Simulation summary

Q: What does DFT-PBEsol give for Hf$_{0.5}$Zr$_{0.5}$O$_{2}$ with the monoclinic P21/c structure and 6.25% cationic substitution by Ti (Hf$_{15}$Zr$_{15}$Ti$_{2}$O$_{64}$ SQS supercell, one configuration, matched to the polar phase's (111) plane at -1% biaxial strain, own lowest-energy orientation) (remark: not checked against measurements; the monoclinic phase is strongly distorted)?
A: The calculated band gap E$_{g}$ (counting any defect levels) is 3.3 eV.

Q: What does DFT-HSE06 give for wurtzite Al$_{0.67}$Sc$_{0.33}$N containing 8.33 at.% lutetium relative to total cations (cell and ions relaxed to zero stress, single Al$_{28}$Sc$_{16}$Lu$_{4}$N$_{48}$ SQS cell) (remark: this method missed its lab check)?
A: The calculated band gap E$_{g}$ (counting any defect levels) is 4.5 eV.

Task: estimate the r2SCAN+rVV10 result for the 180° domain wall on (11-20) in wurtzite AlN (the armchair inversion boundary, at +3% biaxial strain across the polar axis) (remark: not checked against measurements; small changes of the gap are unreliable).
Answer: calculated band gap E$_{g}$ (of a single domain, on the supercell's k-mesh) 4.3 eV, calculated band gap E$_{g}$ (with the walls, on the supercell's k-mesh) 4.1 eV, ΔE$_{v}$ (relative to single domain) 0.08 eV and CBO relative to a single domain -0.03 eV

Q: What does HSE06 on r2SCAN+rVV10 geometries give for monoclinic (P21/c) ZrO2 with In on 6.25% of the cation sites and compensating vacancies on 1.56% of the O sites (clamped to the polar phase's (001) plane at +2% biaxial strain, in its own lowest orientation, one quasi-random Zr30In2O63 cell) (remark: not checked against measurements)?
A: The calculated band gap E$_{g}$ (counting any defect levels) is 4.9 eV.

Q: What does HSE06 on r2SCAN+rVV10 geometries give for anatase TiO2 with 1 Zn for Ti and 2 F for O in 8 formula units (lowest arrangement found, stress-free, space group P-42m) (remark: not checked against measurements)?
A: The calculated band gap E$_{g}$ is 3.6 eV.

Task: estimate the HSE06 on r2SCAN+rVV10 geometries result for polar orthorhombic (Pca2_1) Hf$_{0.5}$Zr$_{0.5}$O$_{2}$, Gd on 6.25% of cation sites, Ga on 6.25% of cation sites, compensating O vacancies on 3.12% of O sites (cell and ions relaxed to zero stress, single Hf$_{14}$Zr$_{14}$Gd$_{2}$Ga$_{2}$O$_{62}$ SQS cell) (remark: not checked against measurements; 4f levels left out).
Answer: calculated band gap E$_{g}$ (counting any defect levels) 5.3 eV

Task: estimate the HSE06 on r2SCAN+rVV10 geometries result for lanthanum- and molybdenum-codoped HfO$_{2}$, space group Pbcn (No. 60), cation-site fractions 6.25% La and 3.12% Mo (cell and ions relaxed to zero stress, single Hf$_{29}$La$_{2}$MoO$_{64}$ SQS cell) (remark: not checked against measurements).
Answer: calculated band gap E$_{g}$ (counting any defect levels) 3.6 eV

Q: What does HSE06 on r2SCAN+rVV10 geometries give for polar orthorhombic (Pca21) Hf0.5Zr0.5O2 with Ga on 12.5% of the cation sites and compensating vacancies on 3.12% of the O sites ((111) film at 0% biaxial strain, one quasi-random Hf14Zr14Ga4O62 cell) (remark: not checked against measurements)?
A: The calculated band gap E$_{g}$ (counting any defect levels) is 5.4 eV.

Q: What does HSE06 on r2SCAN+rVV10 geometries give for the (21-30)-plane 180° domain wall of wz-AlP (at -3% biaxial strain transverse to the polar axis, IDB* domain wall, kink-to-kink distance 2½ cells, step carried by the kinks already present) (remark: not checked against measurements; small changes of the gap are unreliable)?
A: The calculated band gap E$_{g}$ (of a single domain, on the supercell's k-mesh) is 2.5 eV, the calculated band gap E$_{g}$ (with the walls, on the supercell's k-mesh) is 2.6 eV, the ΔE$_{v}$ (relative to single domain) is -0.03 eV and the CBO relative to a single domain is 0.02 eV.

Q: What does r2SCAN+rVV10 give for the (10-10)-plane 180° domain wall of wz-AgI (zigzag IDB* between domains of opposite polarity) (remark: not checked against measurements; small changes of the gap are unreliable)?
A: The calculated band gap E$_{g}$ (of a single domain, on the supercell's k-mesh) is 1.8 eV, the calculated band gap E$_{g}$ (with the walls, on the supercell's k-mesh) is 1.7 eV, the ΔE$_{v}$ (relative to single domain) is -0.05 eV and the CBO relative to a single domain is -0.13 eV.

Q: What does r2SCAN+rVV10 give for a 180° domain wall of (100) orientation in HfO$_{2}$ in its polar orthorhombic Pca2_1 structure (with the tetragonal pattern kept and the polar layers shifted by half a cell) (remark: not checked against measurements)?
A: The calculated band gap E$_{g}$ (of a single domain, on the supercell's k-mesh) is 5.0 eV, the calculated band gap E$_{g}$ (with the walls, on the supercell's k-mesh) is 4.9 eV, the ΔE$_{v}$ (relative to single domain) is 0.01 eV and the CBO relative to a single domain is -0.02 eV.

Q: What does HSE06 on r2SCAN+rVV10 geometries give for layered hexagonal (held flat) GaN with Mg on 25% of the cation sites and Ta on 12.5% of the cation sites (stress-free, one quasi-random Ga30Mg12Ta6N48 cell) (remark: this method missed its lab check)?
A: The calculated band gap E$_{g}$ (counting any defect levels) is 2.3 eV.

Task: estimate the HSE06 on r2SCAN+rVV10 geometries result for a perovskite SrTiO$_{3}$ supercell of 4 formula units with 1 Ti replaced by Zn and 1 O removed (lowest-energy arrangement identified, zero stress, space group Cm (No. 8)) (remark: not checked against measurements; its symmetry isn't settled).
Answer: calculated band gap E$_{g}$ 3.3 eV

Task: estimate the DFT-r2SCAN result for an SnS-type monolayer of SnTe (at -4% biaxial strain, relaxed from a polar start) (remark: not checked against measurements).
Answer: calculated band gap E$_{g}$ 0.3 eV

Q: What does DFT (LDA) give for Yb-doped antipolar orthorhombic Pbca ZrO$_{2}$ with 12.5% Yb on the cation sites and 3.12% charge-compensating O vacancies on the O sites (cell and ions relaxed to zero stress, single Zr$_{28}$Yb$_{4}$O$_{62}$ SQS cell) (remark: not checked against measurements; 4f levels left out)?
A: The calculated band gap E$_{g}$ (counting any defect levels) is 3.7 eV.

Q: What does HSE06 on r2SCAN+rVV10 geometries give for a 180° domain wall of (110) orientation in Hf$_{0.5}$Zr$_{0.5}$O$_{2}$ in its polar orthorhombic Pca2_1 structure (with the tetragonal pattern kept and the polar layers in register, cations ordered in planes that alternate along c) (remark: not checked against measurements)?
A: The calculated band gap E$_{g}$ (of a single domain, on the supercell's k-mesh) is 5.6 eV, the calculated band gap E$_{g}$ (with the walls, on the supercell's k-mesh) is 5.5 eV, the ΔE$_{v}$ (relative to single domain) is 0.16 eV and the CBO relative to a single domain is -0.02 eV.